First-principles data

triclinic IrTa7Nb7ReO40 in P1 by r2SCANh -> volume 18 Å³/atom
triclinic Ti8TaSi15O47N in P1 by r2SCANh -> magnetic moment 0.0 μB/atom